First-principles data

When a Si atom (in C3H9Si; bonded to 3 C, and to O of the surface) of reacted SiMe3Cl (split into C3H9Si (on O and Y) and Cl (on Y)) on (111)-oriented bixbyite Y2O3 with a bare surface (coverage 0.52 per nm²) is calculated with PBEsol ΔSCF on r2SCAN+rVV10 geometries (remark: not checked against measurements; other products may be lower), the core-level Si 2p3/2 binding-energy shift (relative to Si bonded to 3 C and Cl in gaseous SiMe3Cl) is -1.23 eV.
When Mo diffusion along the [1-100] symmetric tilt boundary with a (11-23) boundary plane in hcp Ru is calculated with RPBE (remark: the same calculation in r2SCAN missed its lab check), the migration barrier of the pair of substitutional Mo and a vacancy on Ru sites (along [1-100]) is 1.19 eV, the migration barrier of the pair of substitutional Mo and a vacancy on Ru sites (along [11-2-2]) is 1.19 eV and the migration barrier of the Mo interstitial or interstitialcy (along [1-100]) is 0.93 eV.
When the second transition state in the aqueous cleavage of the Ga-N bond of GaF2(H2O)-NHGa(OH)2(H2O) (a cluster model of GaN) by HCl (3 further explicit waters, etchant at 1 mol/L, its parts already together, a path on which the metal first binds the new group; at this point: Ga-N breaks and H transfer) is calculated with ωB97M-V/SMD//B3LYP-D4, the Ga-N Wiberg bond order (bond to the leaving group) is 0.14, the intrinsic atomic orbital charge on the central Ga is 1.23 e and the intrinsic atomic orbital charge on the leaving N is -0.99 e.
When the intermediate in the aqueous cleavage of the Ge-Ge bond of Ge(GeH3)3-GeH3 (a cluster model of germanium) by water (helped by H3PO4) (3 further explicit waters, etchant at 1 mol/L, direct path with no adduct; at this point: with the bond broken and a new group on the center) is calculated with ωB97M-V/SMD//B3LYP-D4, the intrinsic atomic orbital charge on the central Ge is 0.38 e, the intrinsic atomic orbital charge on the leaving Ge is -0.32 e and the Ge-O Wiberg bond order (new bond) is 0.57.
We ran r2SCAN meta-GGA on the Y_Ge–F_O pair in α-quartz GeO2 (charge -2, atom: F with 1 Ge at 1.97 Å, 1 Y at 2.23 Å and 3 O at 2.44 to 2.51 Å, part of the defect) and found that its Bader charge of F (ground state) is -0.81 e.
When a V_As carrying 2 extra H atoms near the Al2O3 interface with cation-terminated In0.5Ga0.5As(001) (2.0 Å into the In0.5Ga0.5As from interface 1, the upper cation-terminated (001) face of In0.5Ga0.5As against Al2O3) is calculated with HSE06 hybrid DFT (remark: one site in one model; the passivant doesn't stay bonded at the defect; its depth differs with its charge), the net spin moment (charge state +4) is 1 μB and the largest Hirshfeld spin of one atom, on In (charge state +4) is 0.32 μB.
We ran HSE06 on r2SCAN geometries on cubic SrTiO3 (Pm-3m) doped with Ta on 6.25% of the Ti sites (1.0×10²¹ cm⁻³) (periodic array of neutral dopants, at the undoped r2SCAN lattice, no spin-orbit coupling) (remark: not checked against measurements; forms that distort the whole host were lower) and found that its band velocity relative to the undoped band's (corrected for the array's band folding, at the Fermi surface) is 1.03, its spectral weight kept by the unfolded band (at the Fermi surface) is 99 %, its share of the band on Ta (at the Fermi surface) is 3.1 % and its share of the band on the replaced atom before doping (at the Fermi surface) is 6.1 %.
We ran RPBE on BN in P63mc (wurtzite structure, in tension along [10-10], other stresses relaxed) (remark: not checked against measurements) and found that its engineering tensile strain at the peak stress is 11.7 %.
When CO_ads → C_ads + O_ads on Mo(110) (F precoverage = 10.7 nm⁻²) (1.12 nm² cell) is calculated with harmonic transition-state theory on rev-vdW-DF2 (remark: this method missed its lab check on clean surfaces' barriers; the layer has a lower arrangement that the search missed; any barrier to entering the layer is left out), the log10 of the reaction probability per collision from the gas (300 °C, if the layer doesn't block it) is -0.3.
We ran PBEsol ΔSCF on HSE06 geometries on a Si atom (bonded to 4 C at 1.87 to 1.93 Å; 3.0 Å from the defect's centre; 3.8 Å into the 4H-SiC from the interface) at a Si vacancy (charge +1; spin moment 1 μB; 2.2 Å into the 4H-SiC from the interface) in a stack of heterostructure of SiO2 on 4H-SiC with (11-20) substrate orientation (remark: atoms' shifts narrowly missed their lab check; one small model of the interface; the mean of any spin-split line; includes a wider rearrangement of the stack; atoms move off their sites; the frozen core made Si's shifts 12% too large in test molecules) and found that its core-level Si 2p binding-energy shift (relative to the mean line inside the 4H-SiC without the defect) is 0.43 eV.
When Zn_W in WO3 in P21/c is calculated with r2SCAN meta-GGA (remark: the spin is unsure; this charge state isn't settled), the local moment on the Zn atom (charge +1, in its PAW sphere) is 0.00 μB and the local moment on the Zn atom (charge -1, in its PAW sphere) is 0.00 μB.
When an ordered monolayer of the carboxylic acid C19H38O2 (R-COOH → RCOO* + ½ H2, R = octadecyl) on unmodified platinum (111) (5 molecules per nm², 1 per cell) is calculated with optB88-vdW on rev-vdW-DF2 geometries (remark: this kind of calculation missed its lab check; such changes were mostly too negative; noisy by about 0.05 eV), the change in work function on coating is -2.11 eV.